Calculated properties

formula, system, method, remark, result
reaction Rh(EtCp)(cod)* + O* → Rh(cyclo[CH2CH2CHCHCH2CHCHCH])(EtCp)* + OH* on Rh(111) precovered with 7.6 O per nm², "1.57 nm² cell, cod: 1,5-cyclooctadiene", rev-vdW-DF2, "the layer has a lower arrangement that the search missed; the layer rearranges into a higher form than its reference, and a lower one may exist; the search may have missed a lower arrangement of the layer", transition-state C–H bond length for the bond being broken 1.36 Å; transition-state H–O distance for the bond being formed 1.23 Å; modulus of the imaginary harmonic frequency of the transition structure on a rigid slab 1295 cm^-1; net adsorbate charge at the transition state from Bader analysis 0.11 e; zero-point energy correction to the forward activation energy -0.16 eV
reaction Ir(CH2CHCHCH2)(Cp)* → Ir(cyclo[CCHCHCHCH])(CH2CHCHCH2)* + H* on Ir(100), -, rev-vdW-DF2, -, transition-state C–H bond length for the bond being broken 1.40 Å; modulus of the imaginary harmonic frequency of the transition structure on a rigid slab 457 cm^-1; net adsorbate charge at the transition state from Bader analysis 0.17 e; zero-point energy correction to the forward activation energy -0.10 eV
reaction Ru(C2H5)Cp(CO)2* → Ru(C2H4)Cp(CO)2* + H* on Ru(10-15) precovered with 11.8 H per nm², 1.69 nm² surface supercell, rev-vdW-DF2, "the barrier may be too high, as the path starts above the reactants' lowest state", transition-state C–H bond length for the bond being broken 1.88 Å; modulus of the imaginary harmonic frequency of the transition structure on a rigid slab 46 cm^-1; net adsorbate charge at the transition state from Bader analysis -0.78 e; zero-point energy correction to the forward activation energy -0.15 eV